DD-RSH-CAM with spin-orbit coupling run on trigonal lutetium oxyselenide (Lu2O2Se) (space group P-3m1) finished: theoretical DD-RSH-CAM minimum direct gap minus fundamental gap = 0.09 eV
DD-RSH-CAM with spin-orbit coupling run on orthorhombic indium oxyiodide (InOI) (space group Pmmn) finished: theoretical DD-RSH-CAM minimum direct gap minus fundamental gap = 0.13 eV
DD-RSH-CAM with spin-orbit coupling run on hexagonal TaCsO2F2 (space group P-62m) finished: theoretical DD-RSH-CAM minimum direct gap minus fundamental gap = 0.75 eV
DD-RSH-CAM with spin-orbit coupling run on CsF3 (space group R-3m) finished: theoretical DD-RSH-CAM minimum direct gap minus fundamental gap = 0.05 eV
DD-RSH-CAM with spin-orbit coupling run on tetragonal AlInCdTe4 (space group I-4) finished: theoretical DD-RSH-CAM minimum direct gap minus fundamental gap = 0.03 eV
DD-RSH-CAM with spin-orbit coupling run on monoclinic tritin tetroxide (Sn3O4) (space group P21/c) finished: theoretical DD-RSH-CAM minimum direct gap minus fundamental gap = 0.28 eV
DD-RSH-CAM with spin-orbit coupling run on cubic ZnBa2F6 (space group Fm-3m) finished: theoretical DD-RSH-CAM minimum direct gap minus fundamental gap = 0.00 eV
DD-RSH-CAM with spin-orbit coupling run on tetragonal zinc cadmium selenocyanate (CdZn(SeCN)4) (space group I-4) finished: theoretical DD-RSH-CAM minimum direct gap minus fundamental gap = 0.27 eV
DD-RSH-CAM with spin-orbit coupling run on tetragonal Hg2RbPBr2 (space group P-4m2) finished: theoretical DD-RSH-CAM minimum direct gap minus fundamental gap = 0.15 eV
DD-RSH-CAM with spin-orbit coupling run on CaGaSnN3 (space group R3m) finished: theoretical DD-RSH-CAM minimum direct gap minus fundamental gap = 0.24 eV
DD-RSH-CAM run on rhombohedral SmKTe2 (space group R-3m) (remark: 4f levels left out) finished: theoretical DD-RSH-CAM minimum direct gap minus fundamental gap = 0.92 eV
DD-RSH-CAM with spin-orbit coupling run on ilmenite cadmium metastannate (space group R-3) finished: theoretical DD-RSH-CAM minimum direct gap minus fundamental gap = 0.05 eV
DD-RSH-CAM with spin-orbit coupling run on orthorhombic SnSr2S4 (space group Ama2) finished: theoretical DD-RSH-CAM minimum direct gap minus fundamental gap = 0.00 eV
DD-RSH-CAM run on rhombohedral SmRbSe2 (space group R-3m) (remark: 4f levels left out) finished: theoretical DD-RSH-CAM minimum direct gap minus fundamental gap = 0.72 eV
DD-RSH-CAM with spin-orbit coupling run on triclinic PbBrCl3 (space group P-1) finished: theoretical DD-RSH-CAM minimum direct gap minus fundamental gap = 0.11 eV
DD-RSH-CAM with spin-orbit coupling run on triclinic CsTl7Te4O12 (space group P1) finished: theoretical DD-RSH-CAM minimum direct gap minus fundamental gap = 0.08 eV
DD-RSH-CAM with spin-orbit coupling run on tetragonal CdCs2H4 (space group I4/mmm) finished: theoretical DD-RSH-CAM minimum direct gap minus fundamental gap = 0.36 eV
DD-RSH-CAM with spin-orbit coupling run on trigonal GaInPS (space group P-3m1) finished: theoretical DD-RSH-CAM minimum direct gap minus fundamental gap = 0.04 eV
DD-RSH-CAM run on rhombohedral AgSmS2 (space group R-3m) (remark: 4f levels left out) finished: theoretical DD-RSH-CAM minimum direct gap minus fundamental gap = 0.33 eV
DD-RSH-CAM with spin-orbit coupling run on Ba2AsCl (space group P63/mmc) finished: theoretical DD-RSH-CAM minimum direct gap minus fundamental gap = 0.07 eV
DD-RSH-CAM with spin-orbit coupling run on triclinic Hg2P2O7·2H2O (space group P-1) finished: theoretical DD-RSH-CAM minimum direct gap minus fundamental gap = 0.07 eV
DD-RSH-CAM with spin-orbit coupling run on orthorhombic Na5PS4Br2 (space group Amm2) finished: theoretical DD-RSH-CAM minimum direct gap minus fundamental gap = 0.04 eV
DD-RSH-CAM with spin-orbit coupling run on orthorhombic Cs2TeS2 (space group Cmc21) finished: theoretical DD-RSH-CAM minimum direct gap minus fundamental gap = 0.03 eV
DD-RSH-CAM with spin-orbit coupling run on rhombohedral InTlCl2 (space group R-3m) finished: theoretical DD-RSH-CAM minimum direct gap minus fundamental gap = 0.02 eV
DD-RSH-CAM with spin-orbit coupling run on tetragonal PbSr3S4 (space group I4/mmm) finished: theoretical DD-RSH-CAM minimum direct gap minus fundamental gap = 0.00 eV
DD-RSH-CAM with spin-orbit coupling run on monoclinic Bi3KO4I2 (space group Cm) finished: theoretical DD-RSH-CAM minimum direct gap minus fundamental gap = 0.05 eV
DD-RSH-CAM with spin-orbit coupling run on orthorhombic PdK2Te2 (space group Immm) finished: theoretical DD-RSH-CAM minimum direct gap minus fundamental gap = 0.72 eV
DD-RSH-CAM with spin-orbit coupling run on tetragonal CdKAs (space group P4/nmm) finished: theoretical DD-RSH-CAM minimum direct gap minus fundamental gap = 0.02 eV
DD-RSH-CAM with spin-orbit coupling run on monoclinic GaPSeS3 (space group P21/c) finished: theoretical DD-RSH-CAM minimum direct gap minus fundamental gap = 0.00 eV
DD-RSH-CAM with spin-orbit coupling run on monoclinic AgLi4Cl5 (space group C2/m) finished: theoretical DD-RSH-CAM minimum direct gap minus fundamental gap = 0.45 eV
DD-RSH-CAM with spin-orbit coupling run on tetragonal Ga2PbTe4 (space group I-4) finished: theoretical DD-RSH-CAM minimum direct gap minus fundamental gap = 0.13 eV
DD-RSH-CAM with spin-orbit coupling run on tetragonal AgLiBr2 (space group I41/amd) finished: theoretical DD-RSH-CAM minimum direct gap minus fundamental gap = 1.37 eV